Computed values

Compound & Symmetry & Method & Result \\
\hline
NiMnIn2O6 & No. 146 & r²SCAN+U & electron density-of-states effective mass 2.92 mₑ; smallest splitting between the lowest and next conduction bands near the conduction band minimum 0.58 eV; lightest principal electron mass 1.13 mₑ; electron effective mass in the heaviest direction 1.60 mₑ; CB to CB+1 separation ΔE at the CBM k-point 0.86 eV; valence-band DOS effective mass 3.91 mₑ \\
alpha-BiBr & No. 12 & r²SCAN+rVV10 & electron density-of-states effective mass 0.32 mₑ; lightest principal electron mass 0.13 mₑ; electron effective mass in the heaviest direction 1.27 mₑ; CB to CB+1 separation ΔE at the CBM k-point 0.06 eV; valence-band DOS effective mass 0.68 mₑ; smallest principal effective mass of holes 0.32 mₑ \\
In3I2Cl & No. 12 & r²SCAN+rVV10 & electron density-of-states effective mass 0.30 mₑ; lightest principal electron mass 0.17 mₑ; electron effective mass in the heaviest direction 0.59 mₑ; CB to CB+1 separation ΔE at the CBM k-point 0.34 eV; valence-band DOS effective mass 0.44 mₑ; smallest principal effective mass of holes 0.19 mₑ \\
CdZn2TeO6 & No. 146 & r2SCAN & electron density-of-states effective mass 0.24 mₑ; lightest principal electron mass 0.24 mₑ; electron effective mass in the heaviest direction 0.24 mₑ; CB to CB+1 separation ΔE at the CBM k-point 3.75 eV; valence-band DOS effective mass 5.48 mₑ; smallest principal effective mass of holes 2.48 mₑ \\
Sr3SiO & No. 74 & r2SCAN & electron density-of-states effective mass 0.32 mₑ; lightest principal electron mass 0.20 mₑ; electron effective mass in the heaviest direction 0.23 mₑ; CB to CB+1 separation ΔE at the CBM k-point 0.02 eV; valence-band DOS effective mass 0.26 mₑ; smallest principal effective mass of holes 0.17 mₑ \\
Aurivillius-phase BaBi2Ta2O9 & No. 139 & r2SCAN & electron density-of-states effective mass 1.37 mₑ; lightest principal electron mass 0.33 mₑ; electron effective mass in the heaviest direction 14.49 mₑ; CB to CB+1 separation ΔE at the CBM k-point 0.07 eV; valence-band DOS effective mass 4.38 mₑ; smallest principal effective mass of holes 1.90 mₑ \\
β-HfNI & - & r²SCAN+D4 & electron density-of-states effective mass 3.00 mₑ; smallest splitting between the lowest and next conduction bands near the conduction band minimum 1.35 eV; lightest principal electron mass 0.64 mₑ; electron effective mass in the heaviest direction 33.4 mₑ; CB to CB+1 separation ΔE at the CBM k-point 1.40 eV; valence-band DOS effective mass 1.66 mₑ \\
Hg3Se2Cl2 & No. 115 & r²SCAN+rVV10 & electron density-of-states effective mass 0.05 mₑ; lightest principal electron mass 0.05 mₑ; electron effective mass in the heaviest direction 0.09 mₑ; CB to CB+1 separation ΔE at the CBM k-point 2.69 eV; valence-band DOS effective mass 2.74 mₑ; smallest principal effective mass of holes 0.62 mₑ \\
BiSbCl2 & No. 12 & r²SCAN+rVV10 & electron density-of-states effective mass 0.46 mₑ; lightest principal electron mass 0.21 mₑ; electron effective mass in the heaviest direction 1.83 mₑ; CB to CB+1 separation ΔE at the CBM k-point 0.16 eV; valence-band DOS effective mass 0.69 mₑ; smallest principal effective mass of holes 0.26 mₑ \\
Ca3Hg2I6 & No. 166 & r2SCAN & electron density-of-states effective mass 3.04 mₑ; lightest principal electron mass 1.00 mₑ; CB to CB+1 separation ΔE at the CBM k-point 0.17 eV; valence-band DOS effective mass 10.67 mₑ; smallest principal effective mass of holes 5.39 mₑ; vertical energy spacing from the valence band edge to the next band below 1.51 eV \\
NbSe2Cl2 & No. 12 & r²SCAN+rVV10 & electron density-of-states effective mass 4.40 mₑ; lightest principal electron mass 0.22 mₑ; electron effective mass in the heaviest direction 14.9 mₑ; CB to CB+1 separation ΔE at the CBM k-point 1.03 eV; valence-band DOS effective mass 2.85 mₑ; smallest principal effective mass of holes 0.76 mₑ \\
Ga3BO6 & No. 8 & r2SCAN & electron density-of-states effective mass 0.40 mₑ; lightest principal electron mass 0.39 mₑ; electron effective mass in the heaviest direction 0.42 mₑ; CB to CB+1 separation ΔE at the CBM k-point 2.63 eV; valence-band DOS effective mass 9.93 mₑ; smallest principal effective mass of holes 3.25 mₑ \\
Ga7As5Se2I2 & No. 44 & r²SCAN+rVV10 & electron density-of-states effective mass 0.14 mₑ; lightest principal electron mass 0.11 mₑ; electron effective mass in the heaviest direction 0.21 mₑ; CB to CB+1 separation ΔE at the CBM k-point 0.60 eV; valence-band DOS effective mass 1.51 mₑ; smallest principal effective mass of holes 0.32 mₑ \\
MoSeS & No. 187 & r²SCAN+D4 & electron density-of-states effective mass 1.95 mₑ; smallest splitting between the lowest and next conduction bands near the conduction band minimum 0.92 eV; lightest principal electron mass 0.42 mₑ; CB to CB+1 separation ΔE at the CBM k-point 0.97 eV; valence-band DOS effective mass 0.85 mₑ; minimum VB1–VB2 splitting over states near the VBM 0.38 eV \\
ZrNI & No. 166 & r2SCAN & electron density-of-states effective mass 2.76 mₑ; r2SCAN conduction-band effective mass in the lightest direction 0.56 mₑ; electron effective mass in the heaviest direction 30.38 mₑ; CB to CB+1 separation ΔE at the CBM k-point 1.26 eV; valence-band DOS effective mass 1.51 mₑ; smallest principal effective mass of holes 0.62 mₑ \\
InCrBr3 & No. 15 & r²SCAN+rVV10 & electron density-of-states effective mass 4.29 mₑ; lightest principal electron mass 1.99 mₑ; electron effective mass in the heaviest direction 11.47 mₑ; CB to CB+1 separation ΔE at the CBM k-point 0.34 eV; valence-band DOS effective mass 7.58 mₑ; smallest principal effective mass of holes 2.70 mₑ \\